Simulation summary

| Crystal | System | Theory | Remark | Result |
|---|---|---|---|---|
| α-cristobalite SiO2(101) with 4.9 single silanols per nm² | band of the Si-O stretch of OH bonded to Si (the lower in wavenumber of 2 such; one mode per cell) at the reacting site before the step O-Mo(NMe2)3* → O-MoH(NMe2)2* + MeN=CH2 (earlier: Mo(NMe2)4 binds at O-H and loses NMe2 as HNMe2), 1.6 nm² cell | r²SCAN+rVV10 | not checked against measurements | absolute IR intensity A per cell (E-field perpendicular to the surface) 21 km/mol |
| monoclinic hafnium oxide | In incorporated on the Hf sublattice next to Ti incorporated on the Hf sublattice, ground-state configuration in each charge state | HSE06 | the pair may not be bound; the supercell may bias an open shell's anisotropy; not checked against measurements | lowest eigenvalue of the elastic dipole tensor in charge state -3, with the Fermi level at the VBM (positive for lattice expansion) 4.3 eV; middle principal elastic dipole moment at charge -3, Fermi level at VBM (sign convention: positive expands the crystal) 6.0 eV; most positive principal value of the elastic dipole tensor for charge state -3, Fermi level pinned at the VBM (positive for an expansive defect) 18.8 eV |
| initially bare Ge(100), with buckled dimers (p(2×2)), after adsorbing 7.8 Cl per nm² | 1.28 nm² cell | HSE06//r²SCAN+rVV10 | a rebuilt layer, which a real surface needn't reach; r2SCAN+rVV10 missed its lab check on level shifts | highest occupied energy level in the top half of the slab with respect to vacuum -6.66 eV; lowest empty level of the top half of the slab, measured from vacuum -5.36 eV |